Computed values

Crystal & Symmetry & Case & Theory & Remark & Result \\
\hline
SrMgZnGa2 & I-4m2 & (100) surface, 4.4 Å film & HSE06 hybrid DFT & - & calculated band gap 0.00 eV \\
α-MoB₂ & - & point defect Al_{B}, 1 out of 16 & r2SCAN meta-GGA & - & lattice constant a 3.129 Å; lattice constant c 3.259 Å; mean distance from the doped site to its 3 nearest neighbours 2.009 Å; change in volume per atom 5.208 % \\
LiC12 & P6/mmm & sheet, 3 layers & r2SCAN+D3(BJ) & - & mean distance to the nearest neighbour 1.495 Å; height between the outermost atoms 17.65 Å; mean spacing of the layers 6.971 Å \\
Sc₂GeTe & R-3m & point defect Sb_{Te}, 1 out of 7 & r2SCAN meta-GGA & - & substitution energy 1.18 eV \\
Ti₃TaW₄(100) surface & Cmm2 & 6.3 Å thick & r2SCAN meta-GGA & - & mean distance to the nearest neighbour 2.599 Å; distance between the film's outermost nuclei 4.850 Å; shortest distance between two atoms 2.551 Å \\
Sc₃Cu₄Sn₂ & P31m & point defect Sn_{Sc}×, 27 atoms per supercell & HSE06 hybrid DFT & - & density of states within about 0.4 eV of the Fermi level 0.392 states/eV per atom \\
ordered ScBiTe₀.₂₅Se₀.₇₅ & I4mm & - & PET-MAD-S 1.6 (machine-learned potential) & - & formation energy -0.97 eV/atom \\
LaSbO₄ & I4₁/a & - & MACE-MPA-0 (machine-learned potential) & - & shear modulus (Hill average) 25.93 GPa; Young's modulus (Hill average) 72.40 GPa; elastic constant C11 185.5 GPa; elastic constant C12 113.2 GPa; elastic constant C13 75.94 GPa; elastic constant C33 157.7 GPa \\
Na₃LiPtO₄ & Cm & - & DFT (PBEsol) & - & formation energy -1.23 eV/atom \\
Cs₃AuGe₄ & Pmmn & - & vdW-DF3-opt1 & doubtful: it includes the strain energy of another functional's geometry & formation energy -0.33 eV/atom \\
CdHgSSe & P3m1 & - & HSEsol & - & calculated band gap 0.59 eV \\
La3Ga2Ge4 & C2/m & - & PET-MAD-S 1.6 (machine-learned potential) & without LO-TO splitting & highest zone-center phonon 206 cm-1 \\